Simulation summary

According to PBEsol, the point defect Be_Sn in A15 Mo3Sn (space group Pm-3n) (1 in 8) has a density of states within about 0.4 eV of the Fermi level of 0.550 states/eV per atom.

At the PBEsol level, the point defect Vac_Ti^{×} (next to 8 Al and 4 Ti) in orthorhombic Ti3Nb3Al10 (space group Cmmm) (32-atom cell) shows a density of states within about 0.4 eV of the Fermi level of 0.567 states/eV per atom.

According to r2SCAN+SOC, the point defect Ti_Nb^{×} in rhombohedral Hf2NbTi2C5 (space group R-3m) (40-atom cell) has a density of states within about 0.4 eV of the Fermi level of 0.193 states/eV per atom.

At the LAK level, the point defect Vac_Zr^{×} in cubic HfZrZn4 (space group F-43m) (24-atom cell) shows a density of states within about 0.4 eV of the Fermi level of 0.698 states/eV per atom.

According to r2SCAN, trigonal W2MoAl3N6 (space group P3m1) (remark: doubtful: the cell's symmetry or starting geometry may have kept it from a lower structure) has a density of states within about 0.4 eV of the Fermi level of 0.280 states/eV per atom, a spin polarisation near the Fermi level of -26.50 % and a largest spin moment on one atom of 0.333 μB.

According to HISS, the point defect Vac_Y^{×} (4-fold site) in monoclinic Y4InS2 (space group P21/m) (28-atom cell) has a density of states within about 0.4 eV of the Fermi level of 0.440 states/eV per atom.

According to HSE06, the point defect Pb_Ti in gamma-titanium aluminide (1 in 16) has a density of states within about 0.4 eV of the Fermi level of 0.535 states/eV per atom.

At the r2SCAN+rVV10 level, the point defect Sn_Pd in orthorhombic TaPd2 (space group Immm) (1 in 18) shows a density of states within about 0.4 eV of the Fermi level of 0.502 states/eV per atom.

According to r2SCAN, tetragonal RhCo6Pt (space group P4/mmm) has a density of states within about 0.4 eV of the Fermi level of 0.815 states/eV per atom, a spin polarisation near the Fermi level of -66.12 % and a largest spin moment on one atom of 2.030 μB.

According to vdW-DF3-opt2, trigonal Nb2Pt3S6Se4 (space group P3m1) has a density of states within about 0.4 eV of the Fermi level of 0.344 states/eV per atom.

According to LDA, Hf4NO (space group P-1) has a density of states within about 0.4 eV of the Fermi level of 0.482 states/eV per atom.

According to HSE06, the point defect Ge_Si in hexagonal Y2PtSi3 (space group P6/mmm) (1 in 12) has a density of states within about 0.4 eV of the Fermi level of 0.265 states/eV per atom.